DFT results

Within BEEF-vdW on rev-vdW-DF2 geometries, an ordered monolayer of the thiol C12H26S (R-SH → RS* + ½ H2, R = dodecyl) on unfunctionalized ZrN(100) (coverage 4.77 molecules nm⁻², 1 per surface cell) (remark: this kind of calculation missed its lab check; such changes were mostly too negative) is found to have a work-function modification Δϕ due to the coating of 0.97 eV.

An ordered monolayer of the phosphonic acid C6H7O3P (R-PO(OH)2 → RPO3H* + H*, R = phenyl, H* on a surface anion) on clean wz-ZnO(10-10) surface (coverage 2.39 molecules nm⁻², 2 per surface cell) was studied in rev-vdW-DF2 (remark: this kind of calculation missed its lab check; such changes were mostly too negative; protons moved, so the layer isn't quite the equation's product), where its WF shift vs. uncoated substrate (flat-band vacuum-level step) equals -0.17 eV.

An ordered monolayer of C6H6O (R-OH → RO* + ½ H2, R = phenyl) on (111) face of bare gold (coverage 3.43 molecules nm⁻², 1 per surface cell) was studied in optB88-vdW on rev-vdW-DF2 geometries (remark: this kind of calculation missed its lab check; such changes were mostly too negative; noisy by about 0.05 eV; without the herringbone reconstruction), where its work-function modification Δϕ due to the coating equals -0.47 eV.

Within BEEF-vdW on rev-vdW-DF2 geometries, an ordered monolayer of the silanetriol C11H24O3Si (O-H* + R-Si(OH)3 → O-Si(OH)2R* + H2O, R = undec-10-enyl) on 4H-SiC(0001), with one OH on each top Si atom (coverage 3.49 molecules nm⁻², 2 per surface cell) (remark: this kind of calculation missed its lab check; on the hexagonally stacked one of this polytype's two terraces; such changes were mostly too negative; the silanes aren't cross-linked; the uncoated slab has two close forms, which differ in work function) is found to have a WF shift vs. uncoated substrate (flat-band vacuum-level step) of 1.04 eV.

Within rev-vdW-DF2, an ordered monolayer of the alcohol C4H10O (R-OH → RO* + H*, R = butyl, H* on a surface anion) on bare GaN(10-10) (4.06 molecules per nm², 2 per cell) (remark: this kind of calculation missed its lab check; such changes were mostly too negative) is found to have a WF shift vs. uncoated substrate (flat-band vacuum-level step) of -0.37 eV.

Within BEEF-vdW on rev-vdW-DF2 geometries, an ordered monolayer of the sulfonic acid C4H10O3S (R-SO3H → RSO3* + ½ H2, R = butyl) on (111) face of bare rhodium (coverage 4.02 molecules nm⁻², 1 per surface cell) (remark: this kind of calculation missed its lab check; such changes were mostly too negative) is found to have a work-function modification Δϕ due to the coating of -2.47 eV.

An ordered monolayer of the carboxylic acid C5H10O2 (R-COOH → RCOO* + H*, R = butyl, H* on a surface anion) on clean rutile SnO2(110) (coverage 3.11 molecules nm⁻², 2 per surface cell) was studied in BEEF-vdW on rev-vdW-DF2 geometries (remark: this kind of calculation missed its lab check; sensitive to the slab's thickness; such changes were mostly too negative), where its WF shift vs. uncoated substrate (flat-band vacuum-level step) equals -1.71 eV.

Within BEEF-vdW on rev-vdW-DF2 geometries, an ordered monolayer of the carboxylic acid C9H18O2 (R-COOH → RCOO* + ½ H2, R = octyl) on bare CoSi2(111), ending in a Si-Co-Si trilayer (coverage 3.28 molecules nm⁻², 2 per surface cell) (remark: this kind of calculation missed its lab check; such changes were mostly too negative) is found to have a work-function modification Δϕ due to the coating of -2.15 eV.

An ordered monolayer of the alkyne C14H26 (R-C≡CH → RCC* + ½ H2, R = dodecyl) on bare Pt(111) (4.28 molecules per nm², 2 per cell) was studied in rev-vdW-DF2 (remark: this kind of calculation missed its lab check; such changes were mostly too negative), where its work-function modification Δϕ due to the coating equals -2.48 eV.

Within optB88-vdW on rev-vdW-DF2 geometries, an ordered monolayer of the thiol C8H18S (R-SH → RS* + ½ H2, R = octyl) on bare WC(0001), ending in W (coverage 3.9 molecules nm⁻², 2 per surface cell) (remark: this kind of calculation missed its lab check; such changes were mostly too negative; noisy by about 0.05 eV) is found to have a work-function modification Δϕ due to the coating of -2.14 eV.

Within optB88-vdW on rev-vdW-DF2 geometries, an ordered monolayer of the amine C4H11N (R-NH2 → RNH2*, R = butyl) on (111) face of bare aluminum (coverage 4.15 molecules nm⁻², 2 per surface cell) (remark: this kind of calculation missed its lab check; such changes were mostly too negative; noisy by about 0.05 eV; a thicker slab binds a little more weakly; its size may be too small, as electrons may leak into the layer) is found to have a work-function modification Δϕ due to the coating of -2.38 eV.

An ordered monolayer of the carboxylic acid C12H24O3 (R-COOH → RCOO* + ½ H2, R = 11-hydroxyundecyl) on (110) face of bare tungsten (coverage 4.04 molecules nm⁻², 2 per surface cell) was studied in optB88-vdW on rev-vdW-DF2 geometries (remark: this kind of calculation missed its lab check; such changes were mostly too negative; noisy by about 0.05 eV; a carboxylate has bent over, and binds through its carbon too), where its work-function modification Δϕ due to the coating equals -1.96 eV.

Within BEEF-vdW on rev-vdW-DF2 geometries, an ordered monolayer of the phosphonic acid C6H7O3P (R-PO(OH)2 → RPO3H* + ½ H2, R = phenyl) on (110) face of bare niobium (coverage 5.21 molecules nm⁻², 2 per surface cell) (remark: this kind of calculation missed its lab check; such changes were mostly too negative; a packing that reacted further is lower, so the layer may not last) is found to have a work-function modification Δϕ due to the coating of -2.54 eV.

An ordered monolayer of the phosphonic acid C6H2F5O3P (R-PO(OH)2 → RPO3H* + ½ H2, R = pentafluorophenyl) on (110) face of bare molybdenum (coverage 4.09 molecules nm⁻², 2 per surface cell) was studied in BEEF-vdW on rev-vdW-DF2 geometries (remark: this kind of calculation missed its lab check; such changes were mostly too negative), where its work-function modification Δϕ due to the coating equals -0.59 eV.

An ordered monolayer of the thiol C12H26S (R-SH → RS* + ½ H2, R = dodecyl) on bare Ti(0001) (5.39 molecules per nm², 2 per cell) was studied in BEEF-vdW on rev-vdW-DF2 geometries (remark: this kind of calculation missed its lab check; r2SCAN+rVV10's magnetism here may be an artefact; such changes were mostly too negative; without spin, though the layer may be magnetic), where its work-function modification Δϕ due to the coating equals -2.02 eV.

An ordered monolayer of C6H6O (R-OH → RO* + ½ H2, R = phenyl) on (0001) face of bare ruthenium (coverage 3.17 molecules nm⁻², 1 per surface cell) was studied in BEEF-vdW on rev-vdW-DF2 geometries (remark: this kind of calculation missed its lab check; such changes were mostly too negative; a ring has leant over, and binds through its carbons), where its work-function modification Δϕ due to the coating equals -1.23 eV.